compound	case	functional	remark	result
MoBr4 on Mo(110)	-	rev-vdW-DF2	this method missed its lab check; some starts fell apart, so it may be short-lived	adsorption energy (negative if bound) -6.38 eV; formation energy (against Mo(s), HBr(g) and H2(g)) -7.20 eV
C2H4 + bare siloxane-terminated α-quartz SiO2(0001) system	adsorbed without dissociation, 0.70/nm²	rev-vdW-DF2//r2SCAN+rVV10	not checked against measurements	adsorption energy (negative if bound) -0.16 eV
H2O2 on the Si(100)-(2×1):Cl surface, one Cl on every dimer atom	adsorbed without dissociation, 0.85/nm²	r2SCAN+rVV10	not checked against measurements; at best metastable, as a reacted form is lower in r2SCAN+rVV10	adsorption energy (negative if bound) -0.26 eV
N2H4 on Ru(0001) in the presence of preadsorbed acac (1.9 ligands/nm²)	1.59 nm² cell, acac: acetylacetonate	rev-vdW-DF2	this method missed its lab check on clean surfaces	adsorption energy (negative if bound) -2.28 eV
EtOH adsorbed on hydroxylated monoclinic HfO2(001), with 7.6 bridging OH per nm²	coverage 0.95 per nm², intact	HSE06-D3//r2SCAN+rVV10	not checked against measurements	adsorption energy (negative if bound) -1.13 eV
atomic S adsorbed on a-Al2O3 with 7.2 OH nm⁻²	adsorbate surface density 0.90 × 10¹⁸ m⁻²	rev-vdW-DF2//r2SCAN+rVV10	not checked against measurements; one small patch, and a learned potential made the glass; the surface is metastable, as it has a lower form; at best metastable, as a reacted form is lower in r2SCAN+rVV10	adsorption energy (negative if bound) -1.71 eV
acetic acid adsorbed on amorphous Si3N4 with 4.3 NH2 and 4.3 NH per nm²	coverage 0.86 per nm², intact	ωB97M-V//r2SCAN+rVV10	not checked against measurements; one small patch, and a learned potential made the glass; the surface is metastable, as it has a lower form	adsorption energy (negative if bound) -0.95 eV